Within r²SCAN+rVV10, C$_{19}$H$_{14}$ClCuN$_3$O (P-1) is found to have a nearest-neighbour Cu–Cl distance of 2.26 Å.